formula, system, theory, remark, result
CH3CHC adspecies on the Si-terminated (011) surface of PtSi (cell axes b < a < c), -, rev-vdW-DF2, the surface itself rearranges, shortest bond from adsorbate C to surface Si 1.91 Å; longest C-C bond length within the adsorbate 1.49 Å; C-H bond length within the adsorbate 1.10 Å
CHNH on Si-terminated Mo5Si3(110), -, rev-vdW-DF2, -, shortest bond from adsorbate C to surface Si 1.90 Å; shortest bond from adsorbate C to surface Mo 2.29 Å; shortest bond from adsorbate N to surface Mo 2.10 Å; C-H bond length within the adsorbate 1.10 Å; C-N bond length within the adsorbate 1.37 Å; N-H bond length within the adsorbate 1.03 Å
CH3NHCH on Si-terminated CoSi2(111), -, rev-vdW-DF2, -, shortest bond from adsorbate C to surface Si 1.89 Å; shortest bond from adsorbate C to surface Co 2.00 Å; shortest bond from adsorbate N to surface Si 2.02 Å; C-H bond length within the adsorbate 1.10 Å; longest C-N bond length within the adsorbate 1.50 Å; N-H bond length within the adsorbate 1.03 Å
CH3C(O)CHC(CH2)O adspecies on the Si-terminated (011) surface of IrSi (cell axes b < a < c), -, rev-vdW-DF2, -, shortest bond from adsorbate C to surface Si 1.93 Å; shortest bond from adsorbate C to surface Ir 2.20 Å; shortest bond from adsorbate O to surface Si 1.69 Å; longest C-C bond length within the adsorbate 1.52 Å; longest C-O bond length within the adsorbate 1.46 Å
CH2C(CH2)NCHCH adsorbed on Ni/Si-terminated NiSi(010) (axes b < a < c), -, rev-vdW-DF2, -, shortest bond from adsorbate C to surface Si 1.86 Å; shortest bond from adsorbate C to surface Ni 2.21 Å; shortest bond from adsorbate N to surface Si 1.80 Å; longest C-C bond length within the adsorbate 1.48 Å; longest C-N bond length within the adsorbate 1.44 Å
CHC adsorbed on Co/Si-terminated CoSi(100) precovered with 16.2 Si per nm², 1.17 nm² cell, rev-vdW-DF2, the surface itself rearranges; the layer rearranges into a lower form than its reference; the layer is metastable, shortest bond from adsorbate C to surface Si 1.81 Å; shortest bond from adsorbate C to surface Co 2.31 Å; C-C bond length within the adsorbate 1.51 Å; C-H bond length within the adsorbate 1.10 Å
CHC on the Si-terminated (021) facet of TiSi2 in the C49 structure (axis convention a < c < b), -, rev-vdW-DF2, -, shortest bond from adsorbate C to surface Si 1.88 Å; shortest bond from adsorbate C to surface Ti 2.22 Å; C-C bond length within the adsorbate 1.40 Å; C-H bond length within the adsorbate 1.10 Å
CH2CH adsorbed on Mo/Si-terminated tetragonal MoSi2(110), -, rev-vdW-DF2, -, shortest bond from adsorbate C to surface Si 1.89 Å; shortest bond from adsorbate C to surface Mo 2.31 Å; C-H bond length within the adsorbate 1.10 Å; C-C bond length within the adsorbate 1.42 Å
CH3NC(CH2)NCH2 adsorbed on Si-terminated NiSi2(111), -, rev-vdW-DF2, -, shortest bond from adsorbate C to surface Si 1.95 Å; shortest bond from adsorbate N to surface Si 1.77 Å; longest C-N bond length within the adsorbate 1.45 Å; C-C bond length within the adsorbate 1.51 Å
C* on Si/Ti-terminated Ti5Si3(0001), -, rev-vdW-DF2, the program warned about an electronic state, shortest bond from adsorbate C to surface Si 1.93 Å; shortest bond from adsorbate C to surface Ti 1.97 Å
"CH3/TiSi(210) adsorption system (Si-terminated surface, crystal axes chosen so that b < c < a)", -, rev-vdW-DF2, -, shortest bond from adsorbate C to surface Si 2.01 Å; shortest bond from adsorbate C to surface Ti 2.53 Å; shortest bond from adsorbate H to surface Ti 2.14 Å; longest C-H bond length within the adsorbate 1.13 Å
CH2OH* on Si-terminated t-WSi2(112), -, rev-vdW-DF2, -, shortest bond from adsorbate C to surface Si 1.93 Å; longest C-H bond length within the adsorbate 1.11 Å; C-O bond length within the adsorbate 1.42 Å; O-H bond length within the adsorbate 0.98 Å